Simulation summary

Formula; Case; Functional; Remark; Average O 1s XPS binding-energy shift (initial-state approximation, referenced to the same atoms without the defect) [eV]
amorphous InGaZnO4 of low density (5.24 g/cm³); "12 O atoms (those within 4 Å of the defect) at an O vacancy (charge 0; the missing O was bonded to 2 In and 2 Zn; nearest metals In at 1.7 Å, Zn at 1.9 Å, In at 2.1 Å, Zn at 2.1 Å and Ga at 3.4 Å)"; r²SCAN; "not checked against measurements; a learned potential made the glass"; 0.00